O-site P (P$_\text{O}$) in α-quartz silicon(IV) oxide (charge +1, spin 1, about C1 symmetry, nucleus: O with 2 Si at 1.61 to 1.62 Å, 3.25 Å from the atom with the most spin) was studied in r²SCAN on HSE06 geometries (remark: the ground state is unsure), where its quadrupole coupling eQVzz/h of ¹⁷O equals -5.08 MHz and its net spin on the atom (in its Voronoi cell) equals 0.026 electrons.
Within DD-PBE0 on HSE06 geometries, a pair made of In-site Sn and Zn on the Ga site (Sn$_\text{In}$–Zn$_\text{Ga}$) in indium gallium zinc oxide (InGaZnO$_{4}$) (#10) (Ga and Zn ordered in rows, charge +1, spin 1/2, on the In site with 6 O at a mean 2.19 Å, about Cs symmetry, nucleus: O with 1 Zn at 2.00 Å and 3 In at 2.16 to 2.17 Å, 2.89 Å from the atom with the most spin, mean of 2 alike) (remark: the sign means little, as η is near 1) is found to have a quadrupole coupling eQVzz/h of ¹⁷O of 0.56 MHz.
Interstitial O (O$_\text{i}$) in o-hafnium dioxide (#29) (charge -1, spin 1/2, about C1 symmetry, nucleus: O with 3 Hf at 2.03 to 2.18 Å, 2.37 Å from the atom with the most spin) was studied in r²SCAN on HSE06 geometries (remark: this charge is never the stable one; the electron may be partly the host's own), where its quadrupole coupling eQVzz/h of ¹⁷O equals 1.09 MHz and its net spin on the atom (in its Voronoi cell) equals 0.018 electrons.
Zr-site Al (Al$_\text{Zr}$) in ordered Hf$_{0.5}$Zr$_{0.5}$O$_{2}$ (#7) (polar orthorhombic phase, Hf and Zr in alternate (001) planes, charge 0, spin 1/2, about C1 symmetry, nucleus: O with 2 Zr at 2.00 to 2.26 Å and 1 Hf at 2.13 Å, 2.68 Å from the atom with the most spin) was studied in r²SCAN on HSE06 geometries (remark: a lower, rearranged state exists), where its quadrupole coupling eQVzz/h of ¹⁷O equals 1.60 MHz and its net spin on the atom (in its Voronoi cell) equals 0.065 electrons.
A vacancy of Zn in wurtzite ZnO (P63mc) (charge +1, spin 3/2, about C3v symmetry, nucleus: O with 3 Zn at 2.00 to 2.01 Å, with the most spin, mean of 3 alike) was studied in r²SCAN on HSE06 geometries, where its quadrupole coupling eQVzz/h of ¹⁷O equals -6.82 MHz and its net spin on the atom (in its Voronoi cell) equals 0.575 electrons.
Cu on Zr's site in monoclinic ZrO2 (P21/c) (charge +1, spin 1, about C1 symmetry, nucleus: O with 1 Cu at 1.80 Å and 2 Zr at 2.10 to 2.23 Å, 2.6 Å from the atom with the most spin) was studied in r²SCAN on HSE06 geometries (remark: a lower, rearranged state exists), where its quadrupole coupling eQVzz/h of ¹⁷O equals -7.40 MHz and its net spin on the atom (in its Voronoi cell) equals 0.054 electrons.
Within PBEsol on HSE06 geometries, a pair made of Al-site Ge and a missing O atom (Ge$_\text{Al}$–V$_\text{O}$) in α-aluminium oxide (#167) (charge 0, spin 1/2, about C1 symmetry, nucleus: O with 3 Al at 1.84 to 1.97 Å and 1 Ge at 1.95 Å, 1.95 Å from the atom with the most spin) (remark: the sign means little, as η is near 1) is found to have a quadrupole coupling eQVzz/h of ¹⁷O of 2.18 MHz.
A vacancy of O next to interstitial H in HfSiO4 (I41/amd) (charge 0, spin 1/2, about Cs symmetry, nucleus: O with 1 Si at 1.62 Å and 2 Hf at 2.10 to 2.25 Å, 5.74 Å from the atom with the most spin) was studied in r²SCAN on HSE06 geometries (remark: this charge is never the stable one), where its quadrupole coupling eQVzz/h of ¹⁷O equals -2.79 MHz and its net spin on the atom (in its Voronoi cell) equals 0.012 electrons.